Computed values

| Compound | Space group | System | Theory | E<sub>vac</sub> − E<sub>CBM</sub> [eV] |
|---|---|---|---|---|
| tetragonal ScNiON | #123 | (001) facet, outermost layer NiO, subsurface ScN, from the bulk band edges | r2SCAN | 3.5 |
| Cs2Ge2Se5 | C2/c | (110) surface, ending in Se over Cs, from the bulk band edges | r²SCAN+rVV10 | 3.1 |